Crystal	System	Theory	Shortest Nb-Ni bond length between adsorbate and surface [Å]	Shortest Cl-Al bond length between adsorbate and surface [Å]	Largest change in niobium-chlorine bond length on adsorption [Å]
NbCl5 adsorbed on bare NiAl(110)	coverage 1.08 per nm², intact	r2SCAN+rVV10	2.47	2.32	0.260